Calculated properties

- hexagonal Ti$_{5}$Sn$_{3}$(10-10) (space group P6$_{3}$/mcm), Sn-terminated, with Ti beneath: DFT-r2SCAN direction-averaged surface stress (tensile positive) 3.3 N/m
- rhombohedral InGeTe$_{2}$(0001) (space group R-3m), terminated by half a plane of Ge, with Te beneath: r2SCAN+rVV10 specific surface energy 0.41 J m⁻²